DFT results

HfSeTe, arsenic at the tellurium position (AsTe) in a sheet, x_As = 14.3% by WC → density of states within about 0.4 eV of the Fermi level 0.185 states/eV per atom
NiPS3 [C2/m], neutral S-on-Ni antisite, 30-atom cell by r2SCAN+rVV10 → net spin moment of the cell 2.002 μB, largest spin moment on one atom 1.353 μB
SiGe [P21, no. 4], neutral vacant germanium site (VGe) (site 5 of 8), 32-atom simulation cell, Ge-rich chemical potentials by PBE (remark: doubtful) → defect formation energy 2.65 eV
NaLi3Nb4N8 [R-3m, no. 166] by MACE-MPA-0 (machine-learned potential) → elastic constant C44 48.52 GPa, highest zone-centre vibration of the computed cell 645.3 cm⁻¹, Poisson's ratio (Hill average) 0.238, longitudinal speed of sound in a polycrystal 7.057 km/s, transverse speed of sound in a polycrystal 4.136 km/s, elastic Debye temperature 611.0 K
Nb2SSe3 [P3m1, no. 156], neutral boron at an interstitial site (B_i), 24-atom supercell, elemental reference states by r2SCAN+rVV10 (remark: doubtful: it includes the strain energy of another functional's geometry) → defect formation energy 0.45 eV
Al4As3P [P-43m, no. 215], tin at the aluminum position (SnAl), sublattice concentration 1/16 by revPBE+D3(BJ) (remark: doubtful) → net spin moment of the cell 0.000 μB, largest spin moment on one atom 0.000 μB
TiTaCoAl3 [Amm2], (010) surface, 7.5 Å film by PBEsol → mean distance to the nearest neighbour 2.523 Å, distance between the film's outermost nuclei 5.742 Å, shortest distance between two atoms 2.355 Å
Al3GaTe2SeS, sheet by HSE06 (remark: doubtful) → ionization potential 5.46 eV